Computed values

Compound; Symmetry; Case; Theory; Remark; Result
orthorhombic KNaS; Pnma, #62; H interstitial defect (Hᵢ); r2SCAN with HSE06 band edges; -; "ZPL position for hole capture by a center of charge 0 2.01 eV; Franck–Condon relaxation energy on hole trapping by the 0 charge state 1.66 eV; mean phonon energy ħω for hole capture at q = 0 125 meV; lower-bound Huang-Rhys factor for capture of a hole by the defect with charge 0 13.3; classical nonradiative hole-trapping barrier (defect charge 0 before capture) 0.02 eV"
Ca2PtSnO6; P21/c; interstitial H; r2SCAN with HSE06 band edges; -; "ZPL position for hole capture by a center of charge 0 2.01 eV; Franck–Condon relaxation energy on hole trapping by the 0 charge state 0.85 eV; mean phonon energy ħω for hole capture at q = 0 62 meV; lower-bound Huang-Rhys factor for capture of a hole by the defect with charge 0 13.7; classical nonradiative hole-trapping barrier (defect charge 0 before capture) 0.39 eV; luminescence band maximum for radiative capture of a hole by the defect with charge 0 1.16 eV"
monoclinic indium gallium zinc oxide; P2/m, #10; Si–vacancy defect pair (Si_{Ga}–V_{In}), ordered alloy structure; PBE0; "Si_Ga–v_In(+1) can rearrange into a lower defect; the host may rearrange around Si_Ga–v_In(+1); Si_Ga–v_In can rearrange into a lower defect"; (−/+) level relative to the valence band maximum 1.53 eV
2H-MoS2; P63/mmc; interstitial Mn; r2SCAN+rVV10 with HSE06 band edges; -; "number of unpaired electrons in the +2 charge state 5; number of unpaired electrons in the +1 charge state 4; number of unpaired electrons in the -2 charge state 1"
ilmenite-type manganese metastannate(0001) slab; -; terminated by Mn over 3 O; r2SCAN+U; -; site-projected magnetic moment of the outermost Mn atoms 3.96 Bohr magnetons
monoclinic Mg₂Ge₃O₈(111) slab; C2/m, #12; terminated by O over GeO, from the bulk band edges; r²SCAN; -; electron affinity χ 3.83 eV
LiI; -; neutral I vacancy, rock-salt, charge 0, unpaired electrons: 1; RPA+ on HSE06's orbitals; this method missed its lab check; formation energy with respect to 1/2 I2 in the gas phase 4.21 eV
triclinic Sr₃Ge₂B₆O₁₆(011) slab; P-1, #2; terminated by O over SrO, from the bulk band edges; r²SCAN; -; electron affinity χ 1.65 eV
GaInSb (62.2% Ga); F-43m, #216; random solid solution; r2SCAN+rVV10; -; formation energy -0.19 eV per atom
zinc blende gallium monoarsenide; -; N–S defect pair (N_{As}–S_{As}); HSE06; -; pairing energy (positive = bound) for N_{As}× + S_{As}• ⇌ (N_{As}–S_{As})• 0.00 eV
tetragonal BaLaMgRuO₆(100) slab; I-4, #82; terminated by 2 O over BaLaMgRuO₂; r²SCAN; -; specific surface energy 1.25 J/m²
zinc blende SiGe; -; C–H defect pair (C_{Si}–Hᵢ), ordered alloy structure; HSE06; "C_Si–H_i(-1) can rearrange into a lower defect; C_Si–H_i can rearrange into a lower defect; shallow levels aren't counted"; minimum stable charge -1 e